{"formula": "CuAl2(001) (θ phase, Al termination) with C on one top-plane Al site", "case": "C relaxes off the site", "xc": "rev-vdW-DF2", "vertical offset of C above the highest atoms of the clean substrate [Å]": -0.32, "off-centre displacement of the carbon atom [Å]": 2.08, "closest carbon–aluminum contact distance [Å]": 1.92, "closest carbon–copper contact distance [Å]": 2.18, "Bader effective charge of C [e]": -2.27, "largest host-lattice atomic displacement u_max [Å]": 0.49}
{"formula": "carbon incorporated at one Al lattice site 5.8 Å beneath the RuAl(100) surface (Al-terminated)", "case": "C relaxes off the site", "xc": "rev-vdW-DF2", "vertical offset of C above the highest atoms of the clean substrate [Å]": -5.80, "off-centre displacement of the carbon atom [Å]": 1.14, "closest carbon–ruthenium contact distance [Å]": 2.02, "closest carbon–aluminum contact distance [Å]": 2.11, "Bader effective charge of C [e]": -0.84, "largest host-lattice atomic displacement u_max [Å]": 0.25}
{"formula": "C_Ti in TiSi2(131) (C54 phase, Si/Ti termination, site depth 4.6 Å)", "case": "axes a < b < c, C relaxes off the site", "xc": "rev-vdW-DF2", "vertical offset of C above the highest atoms of the clean substrate [Å]": -3.82, "off-centre displacement of the carbon atom [Å]": 1.36, "closest carbon–silicon contact distance [Å]": 1.88, "Bader effective charge of C [e]": -2.42, "largest host-lattice atomic displacement u_max [Å]": 0.77}
{"formula": "transition state for diffusion of C into the stepped Mo(321) surface", "case": "1.8 C atoms/nm², between its most stable site up to 2.15 Å deep and that 2.15 to 4.3 Å deep", "xc": "rev-vdW-DF2", "vertical offset of C above the highest atoms of the clean substrate [Å]": -3.72, "closest carbon–molybdenum contact distance [Å]": 1.98, "Bader effective charge of C [e]": -1.25}